Computed values

| compound | symmetry | method | remark | result |
|---|---|---|---|---|
| chalcopyrite lithium indium selenide | - | r²SCAN+rVV10 and r²SCAN | signs depend on the cell's orientation | e14 component of the piezoelectric stress tensor 0.15 C m⁻²; e36 component of the piezoelectric stress tensor 0.18 C m⁻² |
| NaNbS6 | Cc | r2SCAN meta-GGA | signs depend on the cell's orientation | e11 component of the piezoelectric stress tensor -0.25 C m⁻²; e12 component of the piezoelectric stress tensor 0.05 C m⁻²; e13 component of the piezoelectric stress tensor 0.10 C m⁻²; e15 component of the piezoelectric stress tensor 0.14 C m⁻²; e24 component of the piezoelectric stress tensor -0.05 C m⁻²; e26 component of the piezoelectric stress tensor 0.01 C m⁻² |
| hexagonal potassium hexafluorogermanate | P63mc | r2SCAN meta-GGA | signs depend on the cell's orientation | e15 component of the piezoelectric stress tensor 0.03 C m⁻²; e31 component of the piezoelectric stress tensor 0.12 C m⁻²; e33 component of the piezoelectric stress tensor 0.12 C m⁻² |
| MgMn2Ge4O12 | C2 | r²SCAN+U and HSE06 | signs depend on the cell's orientation | e34 component of the piezoelectric stress tensor 0.01 C m⁻²; e36 component of the piezoelectric stress tensor -0.38 C m⁻² |
| Ca3GeSe4 | Pmm2 | r²SCAN+rVV10 and r²SCAN | signs depend on the cell's orientation | e15 component of the piezoelectric stress tensor 1.52 C m⁻²; e24 component of the piezoelectric stress tensor 0.32 C m⁻²; e31 component of the piezoelectric stress tensor -0.06 C m⁻²; e32 component of the piezoelectric stress tensor 0.23 C m⁻²; e33 component of the piezoelectric stress tensor 0.39 C m⁻² |
| W3MoTe8 | P-6m2 | r²SCAN+rVV10 and r²SCAN | signs depend on the cell's orientation | e22 component of the piezoelectric stress tensor -0.05 C m⁻² |
| CdBeTe2 | Pmn21 | r²SCAN+rVV10 and r²SCAN | signs depend on the cell's orientation | e15 component of the piezoelectric stress tensor 0.04 C m⁻²; e24 component of the piezoelectric stress tensor 0.06 C m⁻²; e31 component of the piezoelectric stress tensor -0.03 C m⁻²; e32 component of the piezoelectric stress tensor -0.05 C m⁻²; e33 component of the piezoelectric stress tensor -0.05 C m⁻² |
| CuAlTeSe | I212121 | r2SCAN meta-GGA | signs depend on the cell's orientation | e14 component of the piezoelectric stress tensor -0.01 C m⁻²; e25 component of the piezoelectric stress tensor 0.00 C m⁻²; e36 component of the piezoelectric stress tensor -0.02 C m⁻² |
| SrLaFeRuO6 | Pc | r²SCAN+U and HSE06 | signs depend on the cell's orientation | e11 component of the piezoelectric stress tensor -0.29 C m⁻²; e12 component of the piezoelectric stress tensor -0.37 C m⁻²; e13 component of the piezoelectric stress tensor 0.02 C m⁻²; e15 component of the piezoelectric stress tensor 0.08 C m⁻²; e24 component of the piezoelectric stress tensor 0.06 C m⁻²; e26 component of the piezoelectric stress tensor -0.23 C m⁻² |
| CoIn2GeO6 | R3 | r²SCAN+U and HSE06 | signs depend on the cell's orientation | e11 component of the piezoelectric stress tensor -0.13 C m⁻²; e14 component of the piezoelectric stress tensor 0.12 C m⁻²; e15 component of the piezoelectric stress tensor -0.24 C m⁻²; e22 component of the piezoelectric stress tensor 0.06 C m⁻²; e31 component of the piezoelectric stress tensor -0.85 C m⁻²; e33 component of the piezoelectric stress tensor -1.94 C m⁻² |
| MgCo2Mn2O8 | Imm2 | r²SCAN+U and HSE06 | signs depend on the cell's orientation | e15 component of the piezoelectric stress tensor 0.23 C m⁻²; e24 component of the piezoelectric stress tensor -0.32 C m⁻²; e31 component of the piezoelectric stress tensor 0.29 C m⁻²; e32 component of the piezoelectric stress tensor -0.24 C m⁻²; e33 component of the piezoelectric stress tensor 0.01 C m⁻² |
| Bi4V2O11 | Cm | r2SCAN meta-GGA | signs depend on the cell's orientation | e11 component of the piezoelectric stress tensor -2.08 C m⁻²; e12 component of the piezoelectric stress tensor -1.58 C m⁻²; e13 component of the piezoelectric stress tensor -1.00 C m⁻²; e15 component of the piezoelectric stress tensor 0.44 C m⁻²; e24 component of the piezoelectric stress tensor 0.73 C m⁻²; e26 component of the piezoelectric stress tensor -0.97 C m⁻² |
| NiV3O8 | C2 | r²SCAN+U and HSE06 | signs depend on the cell's orientation | e34 component of the piezoelectric stress tensor -0.01 C m⁻²; e36 component of the piezoelectric stress tensor 0.17 C m⁻² |
| Y3MgAlS7 | P63 | r2SCAN meta-GGA | signs depend on the cell's orientation | e14 component of the piezoelectric stress tensor 0.06 C m⁻²; e15 component of the piezoelectric stress tensor 0.03 C m⁻²; e31 component of the piezoelectric stress tensor -0.22 C m⁻²; e33 component of the piezoelectric stress tensor -0.97 C m⁻² |
| manganese(II) iodate | P21 | r²SCAN and HSE06 | signs depend on the cell's orientation | e34 component of the piezoelectric stress tensor 0.81 C m⁻²; e36 component of the piezoelectric stress tensor -0.04 C m⁻² |
| Bi2CuO4 | I4cm | r²SCAN and HSE06 | signs depend on the cell's orientation | e15 component of the piezoelectric stress tensor -0.37 C m⁻²; e31 component of the piezoelectric stress tensor -0.79 C m⁻²; e33 component of the piezoelectric stress tensor -0.52 C m⁻² |
| half-Heusler HoPtSb | - | r2SCAN meta-GGA | signs depend on the cell's orientation | e14 component of the piezoelectric stress tensor 0.34 C m⁻² |
| Zr3O3N2 | Cm | r2SCAN meta-GGA | signs depend on the cell's orientation | e31 component of the piezoelectric stress tensor 0.03 C m⁻²; e32 component of the piezoelectric stress tensor 0.11 C m⁻²; e33 component of the piezoelectric stress tensor 0.28 C m⁻²; e35 component of the piezoelectric stress tensor -0.01 C m⁻² |
| CaAl4S7 | Pmn21 | r2SCAN meta-GGA | signs depend on the cell's orientation | e15 component of the piezoelectric stress tensor 0.35 C m⁻²; e24 component of the piezoelectric stress tensor 0.12 C m⁻²; e31 component of the piezoelectric stress tensor 0.22 C m⁻²; e32 component of the piezoelectric stress tensor 0.20 C m⁻²; e33 component of the piezoelectric stress tensor 0.08 C m⁻² |
| MgCd2Se3 | Imm2 | r²SCAN+rVV10 and r²SCAN | signs depend on the cell's orientation | e15 component of the piezoelectric stress tensor -0.22 C m⁻²; e24 component of the piezoelectric stress tensor 0.23 C m⁻²; e31 component of the piezoelectric stress tensor -0.24 C m⁻²; e32 component of the piezoelectric stress tensor 0.23 C m⁻²; e33 component of the piezoelectric stress tensor 0.01 C m⁻² |
| MnP4O12 | P21 | r²SCAN+U and HSE06 | signs depend on the cell's orientation | e34 component of the piezoelectric stress tensor 0.08 C m⁻²; e36 component of the piezoelectric stress tensor 0.02 C m⁻² |
| Bi3TiSbO9 | P21 | r2SCAN meta-GGA | signs depend on the cell's orientation | e14 component of the piezoelectric stress tensor -0.45 C m⁻²; e16 component of the piezoelectric stress tensor 1.73 C m⁻²; e21 component of the piezoelectric stress tensor 3.26 C m⁻²; e22 component of the piezoelectric stress tensor 4.46 C m⁻²; e23 component of the piezoelectric stress tensor 2.40 C m⁻²; e25 component of the piezoelectric stress tensor -0.50 C m⁻² |
| GaAl4Sb5 | Imm2 | r²SCAN+rVV10 and r²SCAN | signs depend on the cell's orientation | e15 component of the piezoelectric stress tensor -0.11 C m⁻²; e24 component of the piezoelectric stress tensor 0.11 C m⁻²; e31 component of the piezoelectric stress tensor -0.11 C m⁻²; e32 component of the piezoelectric stress tensor 0.11 C m⁻²; e33 component of the piezoelectric stress tensor 0.00 C m⁻² |
| Ca2CdP2 | Cmc21 | r2SCAN meta-GGA | signs depend on the cell's orientation | e15 component of the piezoelectric stress tensor 0.07 C m⁻²; e24 component of the piezoelectric stress tensor -0.20 C m⁻²; e31 component of the piezoelectric stress tensor 0.13 C m⁻²; e32 component of the piezoelectric stress tensor -0.44 C m⁻²; e33 component of the piezoelectric stress tensor 0.66 C m⁻² |
| copper germanium sulfide | Cmc21 | r2SCAN meta-GGA | signs depend on the cell's orientation | e15 component of the piezoelectric stress tensor 0.00 C m⁻²; e24 component of the piezoelectric stress tensor 0.10 C m⁻²; e31 component of the piezoelectric stress tensor -0.09 C m⁻²; e32 component of the piezoelectric stress tensor -0.14 C m⁻²; e33 component of the piezoelectric stress tensor -0.17 C m⁻² |
| MgCrP2O7 | C2 | r²SCAN+U and HSE06 | signs depend on the cell's orientation | e14 component of the piezoelectric stress tensor -0.99 C m⁻²; e16 component of the piezoelectric stress tensor 0.11 C m⁻²; e21 component of the piezoelectric stress tensor -0.11 C m⁻²; e22 component of the piezoelectric stress tensor 0.03 C m⁻²; e23 component of the piezoelectric stress tensor -0.01 C m⁻²; e25 component of the piezoelectric stress tensor 0.07 C m⁻² |
| MnTa3(PO4)6 | P1 | r²SCAN+U and HSE06 | signs depend on the cell's orientation | e31 component of the piezoelectric stress tensor 0.09 C m⁻²; e32 component of the piezoelectric stress tensor 0.06 C m⁻²; e33 component of the piezoelectric stress tensor -0.01 C m⁻²; e34 component of the piezoelectric stress tensor -0.02 C m⁻²; e35 component of the piezoelectric stress tensor 0.05 C m⁻²; e36 component of the piezoelectric stress tensor -0.01 C m⁻² |
| TaNiGa | F-43m | r2SCAN meta-GGA | signs depend on the cell's orientation | e14 component of the piezoelectric stress tensor 0.23 C m⁻² |
| indium nitrate | Cc | r2SCAN meta-GGA | signs depend on the cell's orientation | e11 component of the piezoelectric stress tensor 0.25 C m⁻²; e12 component of the piezoelectric stress tensor -0.06 C m⁻²; e13 component of the piezoelectric stress tensor 0.19 C m⁻²; e15 component of the piezoelectric stress tensor 0.26 C m⁻²; e24 component of the piezoelectric stress tensor 0.15 C m⁻²; e26 component of the piezoelectric stress tensor -0.06 C m⁻² |
| ScHfWO6 | P42nm | r²SCAN+U and HSE06 | signs depend on the cell's orientation | e15 component of the piezoelectric stress tensor -0.15 C m⁻²; e31 component of the piezoelectric stress tensor -0.32 C m⁻²; e33 component of the piezoelectric stress tensor -0.17 C m⁻² |
| CuZnV2O7 | C2 | r²SCAN and HSE06 | signs depend on the cell's orientation | e34 component of the piezoelectric stress tensor -0.14 C m⁻²; e36 component of the piezoelectric stress tensor 0.00 C m⁻² |
| YInWO6 | P42nm | r2SCAN meta-GGA | signs depend on the cell's orientation | e15 component of the piezoelectric stress tensor 0.32 C m⁻²; e31 component of the piezoelectric stress tensor 0.50 C m⁻²; e33 component of the piezoelectric stress tensor 0.01 C m⁻² |